DFT results

formula & space group & case & functional & remark & result \\
\hline
Sc-substituted polar orthorhombic Hf₀.₅Zr₀.₅O₂ with Sc on 6.25% of cation sites and 1.56% of the O sites vacant to compensate it & - & (111) epitaxial film, +2% biaxial strain, alloy modeled by one Hf₁₅Zr₁₅Sc₂O₆₃ SQS, polarization reversal of 32 formula units along the lowest path found without constraints & LDA & not checked against measurements; the path passes a structure below both polar states & ΔEsw (switching barrier) 20.8 meV per formula unit \\
gaseous HfMe2 & - & - & PBE0-D3(BJ) & - & dipole moment 0.01 D; orbital energy of the HOMO -4.83 eV; calculated frontier orbital energy gap 3.38 eV; zero-point vibrational energy (ZPVE) 172.8 kJ/mol; molar entropy under standard conditions of pressure, 298 K 336 J/(mol K); harmonic wavenumber of the most intense infrared absorption 1150 cm⁻¹ \\
Si-O hydrolysis step in acidic wet etching of SiO₂ (modeled by the Si(OH)F₂-OSiH₃ cluster) with aqueous H₃O⁺ & - & 3 extra explicit H2O, [etchant] = 1 M, associative pathway & r²SCAN-D4/SMD//B3LYP-D4 & this method missed its lab check; probably too high, as the hydronium must stay beside the bond & largest free energy barrier at 25 °C measured from the reactants or any preceding minimum 65.9 kJ/mol; lg(k/s⁻¹) per bond from Eyring theory at 25 °C and c(etchant) = 1 mol/L 1.2 \\
amorphous InGaZnO₄ (a-InGaZnO₄) & - & O atom (bonded to 2 In and 1 Ga; 3.93 Å from the defect) at interstitial H (charge -1; as H on metal; nearest metals Zn at 1.6 Å, Zn at 1.7 Å, In at 3.2 Å, In at 3.2 Å and Ga at 3.3 Å) & r²SCAN & not checked against measurements; a learned potential made the glass; usually not the lowest form at this charge; without the cell's charged background, about 0.2 eV higher per unit of positive charge; with the core hole its sign may differ & initial-state O 1s core-level binding energy shift relative to the O average in the defect-free film -0.41 eV; ΔEB(O 1s, initial state) with respect to the same site in the defect-free cell -0.09 eV \\
Si–O bond cleavage by aqueous HF₂⁻ at SiF₂-O in the SiF₂O(SiH₂O) ring (a cluster model of strained SiO₂) & - & 3 extra explicit H2O, [etchant] = 1 M, associative pathway & ωB97M-V/SMD//B3LYP-D4 & this method missed its lab check; no saddle was found, so a constrained structure stands in for it & free energy of the Si–O bond-forming transition state TS1 relative to the isolated reactants at 25 °C 28.3 kJ/mol \\
a-SiO₂ (4.1 OH/nm²) & - & C atom (in a molecule with no bond to the surface; bonded to H and 2 N; C-N 1.33 Å) of intact adsorbed 1,2,4-triazole, at a coverage of 0.69/nm² & HSE06 ΔSCF on r²SCAN+rVV10 geometries & its lab check passed, but had no case like this; one small patch, and a learned potential made the glass; the surface is metastable, as it has a lower form & C 1s BE (vs. E_vac of the adsorbate-free surface, one-point calibration to experiment) 292.98 eV \\
OH⁻-mediated Ge–O bond scission in the GeO₂ model cluster Ge(OH)F₂-OGe(OH)₃ in water & - & 3 extra explicit H2O, [etchant] = 1 M, associative pathway & ωB97M-V/SMD//B3LYP-D4 & this method missed its lab check & Gibbs free energy of the reactant complex relative to the separated reactants at 25 °C -41.5 kJ/mol; free energy of intermediate 1 (adduct) at 25 °C with respect to the separated reactants -18.6 kJ/mol; Gibbs energy ΔG of the 2nd intermediate (addition complex) relative to the infinitely separated reactants at 25 °C -32.6 kJ/mol; Gibbs free energy of the third intermediate (adduct) relative to the separated reactants at 25 °C -107.8 kJ/mol; ΔG(TS4) vs. separated reactants (Ge-O formation, 25 °C) -69.1 kJ/mol; G_rel of the 4th intermediate (adduct, 25 °C, separated reactants as reference) -80.6 kJ/mol \\
Au & Fm-3m & jump of one solute Ru atom into a neighboring Au vacancy, 2.92 Å jump with fractional vector 0, 0.5, 0.5 & r²SCAN & not checked against measurements; sensitive to the k-points; not relaxed in its magnetic state; may depend on the cell's size & energy barrier Eb 0.90 eV \\
a-InGaZnO (In:Ga:Zn = 5:1:3) & - & O atom (bonded to 2 In, 1 Ga and 1 Zn at 1.86 to 2.41 Å), melt-quench model no. 4, without defects & r²SCAN with semicore states & such values missed their lab check; a learned potential made the glass & ¹⁷O QCC (C_Q) -3.71 MHz \\
isolated neutral Cu–Sn diatomic system & - & lowest state found, referenced to the free atoms & scalar-relativistic LDA & not checked against measurements & interaction energy at a separation of 0.3 Å 8966.6 eV; interaction energy at a separation of 0.35 Å 6014.4 eV; interaction energy at a separation of 0.4 Å 4202.6 eV; interaction energy at a separation of 0.45 Å 3019.3 eV; interaction energy at a separation of 0.5 Å 2151.9 eV; interaction energy at a separation of 0.6 Å 1144.9 eV \\
interstitial hydrogen in amorphous indium gallium zinc oxide (In:Ga:Zn = 2:1:2) & - & independent structural model 2 with 161 atoms & HSE06 (relaxed in HSE06) & a learned potential made the glass; not checked against measurements; the RPA puts such levels lower in energy & charge transition level ε(+1/-1) below the CBM using the lowest-energy site of each charge state (-1 state restricted to the hydride) -1.00 eV; energy of the conduction band minimum relative to the (+1/-1) transition level, between each charge state's most favourable site -0.80 eV \\
gas-phase reaction Ti(NMe2)4(SMe2) → Ti(NMe2)4 + Me2S & - & - & ωB97M-V//PBE0-D3(BJ) & not checked against measurements; a ligand is only loosely held & enthalpy of bond dissociation at 298 K 18.2 kJ/mol; ΔG (298 K, 1 bar) -27 kJ/mol; ΔG (500 K, 1 bar) -61 kJ/mol; ΔG (700 K, 1 bar) -95 kJ/mol \\
a-WO₃ surface (4.1 OH nm⁻²) representing the native oxide of tungsten & - & reaction C2H3O2* + H* → AcOH at a full inhibitor layer of acetic acid (bound by AcOH + OH* → C2H3O2* + H2O; 3.4 per nm²), lateral cell area: 1.46 nm² & transition-state theory on optB88-vdW//r²SCAN+rVV10 & r2SCAN+rVV10 missed its lab check on layers' densities and losses; one patch of a glass that a learned potential made & Arrhenius activation energy for desorption of the gaseous product at 250 °C 0.72 eV; log10 of the first-order rate constant for desorption of the gaseous product in s⁻¹ at 250 °C 11.3 \\
the gas-phase ion-pair formation e⁻ + W(CO)(NH3) → W(NH3)⁻ (as loosely held pieces) + CO⁺ + e⁻ & - & - & PBE0-D3(BJ)//ωB97X-D3(BJ) & not checked against measurements & thermochemical threshold at 0 K 15.52 eV \\
O at the coincidence interface of Ru(0001) with O-terminated α-quartz SiO2(0001) & - & 0.82 nm² of interface per solute atom, surface cell ratio 13:4, relative rotation 13.9°, residual SiO₂ strain -0.9% / -0.9% & RPBE & not checked against measurements; an idealized interface, with no sites tried inside the SiO2 & min E_seg vs. interstitial solute in bulk Ru (E_seg < 0: segregation favored) -3.30 eV \\
3C-SiC & F4̄3m & K_C, q = +3, without phonon-carrier scattering & PBEsol (partly with r²SCAN force constants) + T-matrix and Boltzmann transport & the same calculation in r2SCAN missed its lab check on dopants that give free carriers; the defect's scattering is probably a little low; may not be converged in the phonon mesh; from a small supercell, whose images affect the defect strongly & critical defect density nc for a 10% loss of lattice thermal conductivity (LTC) at 300 K 3.6e+18 cm^-3; critical defect density nc for a 50% loss of lattice thermal conductivity (LTC) at 300 K 5.4e+19 cm^-3 \\
a-InGaZnO (In:Ga:Zn = 3:2:1) & - & In atom (bonded to 6 O; 3.05 Å from the defect) at interstitial H (charge +1; as a hydroxyl; nearest metals Ga at 2.4 Å, In at 2.6 Å, Zn at 2.6 Å, Ga at 2.8 Å and In at 3.1 Å) & LAK on r²SCAN geometries & such values missed their lab check, which had only other elements; a learned potential made the glass & ¹¹⁵In NQCC (C_Q) -146 MHz \\
the reaction HCHO* → HCO* + H* on Al/Ir-terminated IrAl(110) & - & - & harmonic transition-state theory on optB88-vdW//rev-vdW-DF2 & the same calculation in rev-vdW-DF2 missed its lab check on barriers & log10 of the rate constant of the forward reaction in s⁻¹ at 200 °C 8.0; log10 of the rate constant of the forward reaction in s⁻¹ at 300 °C 8.9; log10 of the rate constant of the forward reaction in s⁻¹ at 400 °C 9.6; log10 kb (s⁻¹ per site, unit coverages) at 300 °C 2.4; log10 of the reactive sticking coefficient at 300 °C 0.0 \\
NiAl & Pm3̄m & Zn diffusion by exchange with a vacancy, occupying the Ni lattice site, associated with a missing Ni atom & r²SCAN & this method missed its lab check; an upper bound & Ea for diffusion at constant cv 2.81 eV \\
the reactant complex of the gas-phase ligand exchange IrF6 + Al(C2H5)3 → Ir(C2H5)F5 + Al(C2H5)2F & - & quartet & ωB97X-D3(BJ) & - & length of the Ir–F bond that is cleaved in the reaction 2.00 Å; Ir-F Mayer bond order (bond broken by the reaction) 0.45; length of the Al–C bond that is cleaved in the reaction 1.95 Å; Al-C Mayer bond order (bond broken by the reaction) 1.10; iridium–carbon distance for the bond that the reaction forms 4.09 Å; Mayer bond order of the Ir–C bond formed in the reaction 0.00 \\
interstitially incorporated Mo in amorphous Ta₂O₅ & - & q = +4, EF = Eg/2 above the VBM, average of the lowest-energy sites of all cells & DD-PBE0 on r²SCAN geometries & not checked against measurements; a learned potential made the glass & solution energy relative to an isolated Mo atom -7.72 eV \\
Gd-for-Hf substitution at the (100)-plane 180° ferroelectric domain wall in o-phase (Pca2_1) Hf₀.₅Zr₀.₅O₂ & - & with the tetragonal pattern reversed and the polar layers in register, cations ordered in planes that alternate along c, charge -1, defect at (0, 0, 0) of the non-polar parent's cell, one defect per 51 Å² of wall, wall moving with oxygen crossing the cation plane & r²SCAN+rVV10 & not checked against measurements; uncorrected for its images' field, which can attract the wall & barrier to the wall stepping through the defect in the more favorable direction 0.008 eV; barrier to the wall stepping through the defect in the less favorable direction 0.198 eV; overall activation energy for the domain wall to cross the defect, easier direction 0.322 eV; ΔE_barrier for the DW to pass the defect, overall, harder direction 0.336 eV \\
the reaction Ir(EtCp)* → Ir(cyclo[C(CHCH3)CHCHCHCH])* + H* on Ir(111) & - & - & harmonic transition-state theory on RPBE//rev-vdW-DF2 & - & log10 of the rate constant of the forward reaction in s⁻¹ at 200 °C 4.0; log10 of the rate constant of the forward reaction in s⁻¹ at 300 °C 5.5; log10 of the rate constant of the forward reaction in s⁻¹ at 400 °C 6.6; log10 kb (s⁻¹ per site, unit coverages) at 300 °C 10.7 \\
polar orthorhombic (Pca21) HfO2 with Al on 6.25% of the cation sites and compensating vacancies on 1.56% of the O sites & - & (001) film at +1% biaxial strain, one quasi-random Hf30Al2O63 cell & r²SCAN & not checked against measurements & calculated electronic band gap (counting any defect levels) 4.2 eV \\